compound & symmetry & system & functional & remark & result \\
\hline
B1 N2 Sc1 & #8 & -1% biaxial strain in the (001) plane & CHGNet 0.3.0 (machine-learned potential) & - & energy relative to the unstrained cell 1.984 meV/atom; mean in-plane stress, positive in tension -3.293 GPa \\
Co3 Mo1 Ni3 Ta1 & #6 & -2.25% biaxial strain in the (001) plane & PET-OMat-S (machine-learned potential) & - & energy relative to the unstrained cell 16.98 meV/atom; mean in-plane stress, positive in tension -10.41 GPa \\
kesterite Cu2ZnSnSe4 & #82 & -4.5% uniaxial strain along [001] & PBE & - & energy relative to the unstrained cell 6.273 meV/atom; uniaxial stress, positive in tension -1.731 GPa \\
Ba1 Hg1 Pb1 & #12 & +3% biaxial strain in the (001) plane & PBE & - & energy relative to the unstrained cell 10.62 meV/atom; mean in-plane stress, positive in tension 1.520 GPa \\
O6 Sr2 Ta1 Ti1 & #123 & +0.75% biaxial strain in the (001) plane & PET-MAD-S 1.6 (machine-learned potential) & - & energy relative to the unstrained cell 1.760 meV/atom; mean in-plane stress, positive in tension 2.942 GPa \\
Cd1 S2 Te2 Zn3 & #115 & +1.6% biaxial strain in the (001) plane, other dimensions held & PBE & - & energy relative to the unstrained cell 3.562 meV/atom; mean in-plane stress, positive in tension 1.632 GPa \\
As1 Ca3 Sb1 & #221 & -2.4% uniaxial strain along [110] & PBEsol & - & energy relative to the unstrained cell 3.044 meV/atom; uniaxial stress, positive in tension -1.248 GPa \\
ordered Hf0.25Zr0.75C & #221 & +1.2% biaxial strain in the (110) plane & PET-OMat-S (machine-learned potential) & - & energy relative to the unstrained cell 5.526 meV/atom; mean in-plane stress, positive in tension 5.604 GPa \\
ordered In0.25Ga0.75As & #215 & +2.4% biaxial strain in the (001) plane & PBE+D3 & doubtful: it includes the strain energy of another functional's geometry & energy relative to the unstrained cell 1.722 meV/atom \\
Ag4 Al5 Cu1 & #187 & +2.25% shear strain between [11-20] and [0001] & PET-MAD-S 1.6 (machine-learned potential) & - & energy relative to the unstrained cell 0.765 meV/atom; shear stress 0.682 GPa \\
Bi2 S1 Te2 & #166 & +1.6% biaxial strain in the (0001) plane & PBE+D3(BJ) & - & energy relative to the unstrained cell 3.284 meV/atom; mean in-plane stress, positive in tension 1.118 GPa \\
S2 Se2 Sn1 Zr1 & #156 & -2% uniaxial strain along [1-100] & PET-MAD-S 1.6+D3(BJ) (machine-learned potential) & - & energy relative to the unstrained cell 3.336 meV/atom; uniaxial stress, positive in tension -2.228 GPa \\
Ga1 S1 & - & isolated sheet, +6% uniaxial strain in its plane, at right angles to a shortest lattice vector, other dimensions held & PET-OMAD-S (machine-learned potential) & - & energy relative to the unstrained cell 23.18 meV/atom; uniaxial stress, positive in tension 4.264 N/m \\
Cd5 Te6 Zn1 & #156 & +1.5% biaxial strain in the (11-20) plane & LDA & doubtful & energy relative to the unstrained cell 3.076 meV/atom \\
Nb1 O4 Y1 & #14 & +2.4% biaxial strain in the (001) plane & MACE-MPA-0 (machine-learned potential) & - & energy relative to the unstrained cell 12.76 meV/atom; mean in-plane stress, positive in tension 6.090 GPa \\
perovskite BaZrS3 & - & +3% biaxial strain in the (100) plane & r2SCAN & - & energy relative to the unstrained cell 11.41 meV/atom; mean in-plane stress, positive in tension 2.426 GPa \\